PbSi2Se2(01-11) slab (No. 164); r2SCAN+rVV10; surface energy σ: 0.49 J/m^2
SnGeS2 (No. 63); r2SCAN+rVV10; K0: 32 GPa
TaNiB2 (No. 12); DFT (PBEsol); mass per unit volume: 11.50 g/cm³; E_hull (compound itself excluded from the hull): 19 meV per atom; total DOS at the Fermi energy: 0.39 per eV per atom; vs measured: TaNiB2 (phase not stated): density 10.1 g/cm³
Zn2SbAs (Pca21); r2SCAN meta-GGA; ΔEf: -0.13 eV atom⁻¹
Bi2InO6 (No. 136); r2SCAN meta-GGA; theoretical bandgap energy: 0.00 eV
alpha-Gd2Mo3O12; HSE06 hybrid DFT; theoretical bandgap energy: 4.70 eV
Zn6Ge5SiAs12 (No. 82), wavelength: 630, thickness: 500, diameter: 5, bias: 0, gap: HSE06, bands: semilocal; AMSET (on r2SCAN's bands); electron mobility in the photodiode: 10494.1 cm²/Vs; photodiode hole mobility μh: 766.0 cm²/Vs
Cs4HgCdSn2 (No. 84); HSE06 hybrid DFT; theoretical bandgap energy: 0.99 eV
Sn2TeBr2 (No. 166); HSE06 hybrid DFT; theoretical Eg (direct): 1.56 eV
Mg4NiPt (No. 97), spin-orbit: if heavy; the Boltzmann equation for a metal (r2SCAN, scaled by Ziman's formula, with PBEsol's spin-orbit correction); phonon contribution to the resistivity at 77 K from Ziman's formula with the r2SCAN functional and any spin-orbit coupling (SOC) correction: 2.01 μΩ·cm
CuS2 (No. 205); r2SCAN meta-GGA; line resistivity at 8 nm linewidth and 300 K (square cross-section, r2SCAN): 43.2 μΩ·cm
KTlSc4Te8(10-17) slab (No. 160); DFT (PBEsol); surface energy σ: 0.29 J/m^2
Ba2YGaO5 (No. 14); r2SCAN meta-GGA; shear elastic modulus: 45 GPa; Young's modulus: 115 GPa
BiZn(OH)Te2·3H2O (No. 8); optB86b-vdW; ΔEf: -0.84 eV atom⁻¹
ZnMnS2 (No. 115), temperature: 300, mass of: Mn, mass: 9.0; Boltzmann equation in the hybrid HSE06, with Mn's mass set to 9 (remark: without scattering by spins); HSE06 Boltzmann-transport mean phonon thermal conductivity at room temperature with mass substitution on one element: 19.48 W/(m·K); lattice thermal conductivity along the most conductive direction at room temperature from the Boltzmann transport equation (HSE06, atomic mass of one element changed): 20.73 W/(m·K); smallest eigenvalue of κ_lat (HSE06, phonon BTE, T = 300 K, one element's mass altered): 16.98 W/(m·K); phonon thermal conductivity anisotropy (highest/lowest direction) at room temperature from the Boltzmann equation in HSE06, with mass substitution on one element: 1.22; HSE06-BTE mean phonon thermal conductivity κph at room temperature with no isotope disorder and the mass of one element substituted: 20.78 W/(m·K); a-axis phonon thermal conductivity κph at room temperature from HSE06 Boltzmann transport with one element's mass artificially changed: 20.73 W/(m·K)
Ti3N2S2 (No. 166); r2SCAN meta-GGA; mass per unit volume: 4.20 g/cm³; E_hull (compound itself excluded from the hull): 122 meV per atom; E_coh: 5.84 eV atom⁻¹; total DOS at the Fermi energy: 0.38 per eV per atom